Formula, Space group, System, Functional, Remark, Result, experimental value
Cu5Co4, I4/mmm, constrained to the Pd4Cu5 lattice, DFT (PBEsol), -, total magnetic moment per atom 0.78 Bohr magnetons per atom, -
ordered MnHgSe0.5Te1.5, Cm, -, r2SCAN meta-GGA, -, D(E) averaged from about 0.2 eV below to about 0.2 eV above E_F 0.046 states/eV per atom; near-E_F spin polarization 64.19 %; largest local spin magnetic moment μ_spin 4.421 μB, -
Pd5PtAs, P4/mmm, -, r2SCAN meta-GGA, -, enthalpy of formation -0.22 eV/atom, -
WPO4F, C2/c, -, PET-OMat-S (machine-learned potential), -, atomic volume 14.3 Å³ per atom, -
Cd5TiSc4, P4/mmm, under biaxial strain of +1% in the (110) plane, PET-OMat-S (machine-learned potential), -, E_strained − E_unstrained 1.920 meV/atom; mean biaxial stress (tension positive) 1.402 GPa, -
YLuSn, P4/nmm, -, r2SCAN meta-GGA, -, mass per unit volume 7.550 g/cm3; mean nearest-neighbour distance 3.176 angstrom; unit-cell parameter a 4.496 angstrom; cell parameter along the c axis 8.325 angstrom; average distance from the Sn site to its 9 nearest neighbors 3.212 angstrom, -
Zr4Ba4O11, Amm2, -, revTPSS, doubtful: it includes the strain energy of another functional's geometry, enthalpy of formation -3.19 eV/atom, -
ordered W0.5Mo0.5Ni, P4/mmm, -, r2SCAN meta-GGA, -, C33 351.7 GPa; C44 155.8 GPa; Voigt-Reuss-Hill Poisson ratio ν_VRH 0.329; v_L (polycrystal) 5.645 km/s; transverse elastic wave velocity in the polycrystal 2.851 km/s; Debye temperature from elastic constants 404.2 K, -
Zn5NiTi, P4/mmm, under biaxial strain of +2.4% in the (001) plane, DFT-LDA, -, D(E) averaged from about 0.2 eV below to about 0.2 eV above E_F 0.407 states/eV per atom, -
BaCaCu8P4, C2/m, +0.75% biaxial strain in the (100) plane, r2SCAN meta-GGA, -, D(E) averaged from about 0.4 eV below to about 0.4 eV above E_F 0.336 states/eV per atom; E_strained − E_unstrained 0.819 meV/atom; mean biaxial stress (tension positive) 1.088 GPa, -
Zn2CaO3, Immm, constrained to the SrZn2O3 lattice, SevenNet-0 (machine-learned potential), -, G_Hill 25.36 GPa; isotropic Young's modulus in the Voigt–Reuss–Hill (VRH) scheme 69.51 GPa; Voigt-Reuss-Hill Poisson ratio ν_VRH 0.370; v_L (polycrystal) 5.094 km/s; transverse elastic wave velocity in the polycrystal 2.311 km/s; Debye temperature from elastic constants 332.0 K, -
Cd3Sn2Se3Te2, R-3m, -, HSE06 hybrid DFT, -, D(E) averaged from about 0.2 eV below to about 0.2 eV above E_F 0.044 states/eV per atom, -
Ga5NiMoHf, Pmm2, -, r2SCAN meta-GGA, -, atomic volume 15.3 Å³ per atom, -
NiCu, Pmma, constrained to the CuPt lattice, SevenNet-l3i5 (machine-learned potential), -, G_Hill 30.10 GPa; isotropic Young's modulus in the Voigt–Reuss–Hill (VRH) scheme 76.43 GPa; Voigt-Reuss-Hill Poisson ratio ν_VRH 0.269; v_L (polycrystal) 3.604 km/s; transverse elastic wave velocity in the polycrystal 2.025 km/s; Debye temperature from elastic constants 279.5 K, "Cu0.5Ni0.5 (alloy, Fm-3m): Young's modulus 200 GPa (film, homogeneous annealed foil, (111) texture, in-plane, microtensile test)"
C22H12Te4, P-1, -, r2SCAN+D3(BJ), doubtful, average electron effective mass 2.92 m_e, -
ordered Mo0.25W0.75Te2, Imm2, under biaxial strain of +2% in the (010) plane, LAK, -, average electron effective mass 0.55 m_e, -